{"compound": "clean (111) surface of bixbyite In2O3", "system": "reaction InCl3(en)* + 3 H* (on O) → In vacancy holding 3 H + InCl3(en)(g) (en = ethylenediamine) at a top In atom (originally bonded to 5 O), A = 1.78 nm² per surface cell", "method": "HSE06-D3(BJ)//r2SCAN+rVV10", "remark": "not checked against measurements; a state may be metastable; the last uptake includes an O atom's return to its site", "desorption energy of the etch product [eV]": 3.75}
{"compound": "clean (111) surface of bixbyite Y2O3", "system": "reaction YCl3(PMe3)* + 3 H* (on O) → Y vacancy holding 3 H + YCl3(PMe3)(g) at a top Y atom (originally bonded to 5 O), A = 1.94 nm² per surface cell", "method": "rev-vdW-DF2//r2SCAN+rVV10", "remark": "not checked against measurements; a state may be metastable", "desorption energy of the etch product [eV]": 5.97}
{"compound": "α-AlF3(01-12) at its fivefold-coordinated site", "system": "reaction Al(acac)2* + F* → Al vacancy + AlF(acac)2(g) at a top Al atom (originally bonded to 5 F), A = 1.92 nm² per surface cell", "method": "r2SCAN+rVV10", "remark": "not checked against measurements; a state may be metastable", "desorption energy of the etch product [eV]": 5.50}
{"compound": "fluorinated β-Ga2O3(010), with 11.6 F per nm²", "system": "reaction Ga* + 3 F* → Ga vacancy + GaF3(g) at a top Ga atom (originally bonded to 3 F and 2 O), 1.37 nm² cell", "method": "ωB97M-V//r2SCAN+rVV10", "remark": "not checked against measurements; the surface is metastable, as it has a lower form", "desorption energy of the etch product [eV]": 4.90}
{"compound": "β-ZrF4(-111)", "system": "reaction Zr* + 4 F* → Zr vacancy + ZrF4(g) at a top Zr atom (originally bonded to 6 F), 1.80 nm² cell", "method": "rev-vdW-DF2//r2SCAN+rVV10", "remark": "not checked against measurements", "desorption energy of the etch product [eV]": 2.02}
{"compound": "GaF3(01-12) slab with one more GaF3 unit", "system": "reaction Ga(acac)2* + F* → GaF(acac)2(g) at the added Ga atom (originally bonded to 6 F), A = 2.01 nm² per surface cell", "method": "RPBE//r2SCAN+rVV10", "remark": "not checked against measurements; a state may be metastable", "desorption energy of the etch product [eV]": 0.67}
{"compound": "ZnF2(110) slab with one more ZnF2 unit", "system": "reaction Zn(acac)2* → Zn(acac)2(g) at the added Zn atom (originally bonded to 5 F), A = 1.65 nm² per surface cell", "method": "HSE06-D3(BJ)//r2SCAN+rVV10", "remark": "not checked against measurements", "desorption energy of the etch product [eV]": 2.42}
{"compound": "fluorinated α-Al2O3(0001) with 15.3 F/nm²", "system": "reaction Al(acac)* + 2 F* → Al vacancy + AlF2(acac)(g) at a top Al atom (originally bonded to 3 O and 3 F), A = 1.37 nm² per surface cell", "method": "ωB97M-V//r2SCAN+rVV10", "remark": "not checked against measurements", "desorption energy of the etch product [eV]": 2.15}
{"compound": "HfF4(100) surface", "system": "reaction HfCl4* → Hf vacancy + HfCl4(g) at a top Hf atom (originally bonded to 6 F), A = 1.52 nm² per surface cell", "method": "RPBE//r2SCAN+rVV10", "remark": "not checked against measurements; a state may be metastable", "desorption energy of the etch product [eV]": -0.99}
{"compound": "amorphous HfO2 with 6.7 F per nm²", "system": "reaction HfH3* + F* → Hf vacancy + HfH3F(g) at a top Hf atom (originally bonded to 5 F and 1 O), 1.19 nm² cell", "method": "RPBE//r2SCAN+rVV10", "remark": "not checked against measurements; one patch of a glass that a learned potential made; the surface is metastable, as it has a lower form", "desorption energy of the etch product [eV]": 2.71}
{"compound": "SnF4(001) surface", "system": "reaction Sn(HCOO)* + 3 F* → Sn vacancy + SnF3(HCOO)(g) at a top Sn atom (originally bonded to 6 F), A = 1.65 nm² per surface cell", "method": "HSE06-D3(BJ)//r2SCAN+rVV10", "remark": "not checked against measurements", "desorption energy of the etch product [eV]": 3.76}
{"compound": "CoCl2(10-14)", "system": "reaction Co* + 2 Cl* → Co vacancy + CoCl2(g) at a top Co atom (originally bonded to 5 Cl), 1.49 nm² cell", "method": "r2SCAN+rVV10", "remark": "not checked against measurements", "desorption energy of the etch product [eV]": 2.85}
{"compound": "NiCl2(10-14) surface", "system": "reaction Ni(SCH3)2* → Ni vacancy + Ni(SCH3)2(g) at a top Ni atom (originally bonded to 5 Cl), A = 1.44 nm² per surface cell", "method": "r2SCAN+rVV10", "remark": "not checked against measurements; another spin state is close in energy", "desorption energy of the etch product [eV]": 4.04}
{"compound": "amorphous HfF4", "system": "reaction Hf(hfac)3* + F* → Hf vacancy + HfF(hfac)3(g) at a top Hf atom (originally bonded to 6 F), A = 1.39 nm² per surface cell", "method": "RPBE//r2SCAN+rVV10", "remark": "not checked against measurements; a state may be metastable; crowded by its periodic images; includes a rearrangement of the surface; one site of one small amorphous model", "desorption energy of the etch product [eV]": -2.37}
{"compound": "F-terminated m-HfO2(-111) (18.3 F nm⁻²)", "system": "reaction Hf(C2H5)3* + F* → Hf vacancy + HfF(C2H5)3(g) at a top Hf atom (originally bonded to already come out onto the surface, 6.3 Å from its site, and has 6 F), rebuilt surface structure, A_cell = 1.31 nm²", "method": "rev-vdW-DF2//r2SCAN+rVV10", "remark": "not checked against measurements; the surface has many rebuilt forms, and lower ones may exist; the surface is metastable, as it has a lower form", "desorption energy of the etch product [eV]": 2.19}
{"compound": "fluorinated rutile SnO2(110) slab with 9.3 surface F per nm²", "system": "reaction Sn(CH3)2* + 2 F* → Sn vacancy + SnF2(CH3)2(g) at a top Sn atom (originally bonded to 5 O and 1 F), A = 1.29 nm² per surface cell", "method": "ωB97M-V//r2SCAN+rVV10", "remark": "not checked against measurements; a state may be metastable; sensitive to the slab's thickness", "desorption energy of the etch product [eV]": 2.99}
{"compound": "bare anatase TiO2(101)", "system": "reaction Ti(acac)4* + 4 H* (on O) → Ti vacancy holding 4 H + Ti(acac)4(g) at a top Ti atom (originally bonded to 5 O), A = 1.55 nm² per surface cell", "method": "rev-vdW-DF2//r2SCAN+rVV10", "remark": "not checked against measurements; crowded by its periodic images", "desorption energy of the etch product [eV]": 2.72}
{"compound": "MgCl2(10-14) surface", "system": "reaction Mg(PMe3)* + 2 Cl* → Mg vacancy + MgCl2(PMe3)(g) at a top Mg atom (originally bonded to 5 Cl), A = 1.56 nm² per surface cell", "method": "rev-vdW-DF2//r2SCAN+rVV10", "remark": "not checked against measurements", "desorption energy of the etch product [eV]": 3.02}
{"compound": "LaF3(0001) surface", "system": "reaction La(dmae)* + 2 F* → La vacancy + LaF2(dmae)(g) (dmae = 2-dimethylaminoethoxide) at a top La atom (originally bonded to 9 F), A = 1.33 nm² per surface cell", "method": "r2SCAN+rVV10", "remark": "not checked against measurements", "desorption energy of the etch product [eV]": 6.53}
{"compound": "NiF2(110)", "system": "reaction NiCl2* → Ni vacancy + NiCl2(g) at a top Ni atom (originally bonded to 5 F), 1.20 nm² cell", "method": "ωB97M-V//r2SCAN+rVV10", "remark": "not checked against measurements; a state may be metastable", "desorption energy of the etch product [eV]": 4.47}
{"compound": "LaCl3(10-10) surface", "system": "reaction La(NH3)* + 3 Cl* → La vacancy + LaCl3(NH3)(g) at a top La atom (originally bonded to 8 Cl), A = 1.96 nm² per surface cell", "method": "r2SCAN+rVV10", "remark": "not checked against measurements", "desorption energy of the etch product [eV]": 4.90}
{"compound": "ScF3(100) slab at its fivefold-coordinated site", "system": "reaction Sc(acac)3* → Sc vacancy + Sc(acac)3(g) at a top Sc atom (originally bonded to 5 F), A = 1.62 nm² per surface cell", "method": "HSE06-D3(BJ)//r2SCAN+rVV10", "remark": "not checked against measurements; a state may be metastable; includes a rearrangement of the surface; the vacancy's form may be peculiar to r2SCAN+rVV10", "desorption energy of the etch product [eV]": 3.02}
{"compound": "amorphous AlOF", "system": "reaction Al(CO)* + 3 F* → Al vacancy + AlF3(CO)(g) at a top Al atom (originally bonded to 4 F and 2 O), in a rebuilt form of the surface, 1.39 nm² cell", "method": "r2SCAN+rVV10", "remark": "not checked against measurements; a state may be metastable; one site of one small amorphous model", "desorption energy of the etch product [eV]": 4.89}
{"compound": "adatom on Ru(0001)", "system": "reaction Ru(hfac)3* → Ru(hfac)3(g) at the added Ru atom (originally bonded to 3 Ru), A = 1.57 nm² per surface cell", "method": "rev-vdW-DF2//r2SCAN+rVV10", "remark": "not checked against measurements; crowded by its periodic images; its electronic state is in doubt", "desorption energy of the etch product [eV]": 4.29}